With r2SCAN+rVV10, we obtain for a surface O atom (bonded to 3 Hf; 3.2 Å below the adsorbate-free surface's top heavy atom) beside intact adsorbed SiMe2(NMe2)2 on HfO2(-111) (monoclinic, fluorinated, F coverage 18.3 nm⁻²) (coverage 0.76 per nm²) (remark: the surface is metastable, as it has a lower form; a bond of the surface opens) a shortest bond length O-Hf of 2.02 Å and a longest bond length O-Hf of 2.11 Å.
Calculations on gaseous SnHF2 (name: difluorohydridotin) with binary-encounter-Bethe (BEB) theory on Hartree-Fock orbitals with an ωB97M-V threshold yield a peak total electron-impact ionization cross section of 5.44 Å².
With HISS, we obtain for an O vacancy near the interface of SiO2 on the polar faces of GaN (1.8 Å into the amorphous SiO2 from interface 2, the N face, (000-1), of GaN against SiO2, at a site bonded to 1 Ga + 1 Si, Fermi level at the VBM of GaN, against O2 molecules) (remark: one site in one model; not checked against measurements) a formation energy (charge 0) of 4.28 eV.
Calculations on the gas-phase ion-pair formation e⁻ + GeHMe2Cl → GeHMe2⁺ + Cl⁻ + e⁻ with r2SCAN-D4//ωB97X-D3(BJ) (remark: not checked against measurements) yield a thermochemical threshold energy at 0 K of 7.60 eV.
Calculations on WPt2 (Immm) (r2SCAN structure, axes a < b < c) with PBEsol + Boltzmann transport with a constant mean free path (remark: the same calculation in r2SCAN missed its lab check; so anisotropic that a polycrystal's value can lie far from the mean) yield an apparent carrier density from the size of the mean Hall coefficient at 295 K of 4.11 ×10²² cm⁻³ and a Hall mobility at 295 K per nm of mean free path of 1.72 cm²/(V s).
With a collision-limit estimate on ωB97M(2)//PBE0-D3(BJ), we obtain for the gas-phase reaction ZnH2 → ZnH + H (remark: not checked against measurements) a log10 of an upper bound on the high-pressure rate constant in s⁻¹ (200 °C) of -19.9, a log10 of an upper bound on the high-pressure rate constant in s⁻¹ (300 °C) of -13.5 and a log10 of an upper bound on the high-pressure rate constant in s⁻¹ (400 °C) of -9.0.
With LAK on r2SCAN geometries, we obtain for an O atom (bonded to 1 In, 1 Ga and 2 Zn; 3.55 Å from the defect) at interstitial H (charge +1; as a hydroxyl; nearest metals Zn at 2.5 Å, Ga at 2.5 Å, In at 2.6 Å, Zn at 2.6 Å and In at 2.9 Å) in amorphous InGaZnO4 (remark: such values missed their lab check; a learned potential made the glass; includes a lasting rearrangement of the glass) a quadrupole coupling C_Q of ¹⁷O of -1.20 MHz.
With transition-state theory on PBEsol, we obtain for a single Mo atom adsorbed on a pseudomorphic Ru single layer on Mo(110) (remark: not checked against measurements; the added element's arrangement is assumed; the prefactor is assumed, and may be tenfold off) a rate per path of exchange with a surface atom (25 °C) of 36 s⁻¹, a rate per path of exchange with a surface atom (100 °C) of 8100 s⁻¹, a rate per path of exchange with a surface atom (250 °C) of 4.3e+06 s⁻¹ and a rate per path of exchange with a surface atom (400 °C) of 1.5e+08 s⁻¹.